Simulation summary

[PBE0] Li2CdTe2 (P21/m), at 0.5 GPa: computed E_gap = 2.00 eV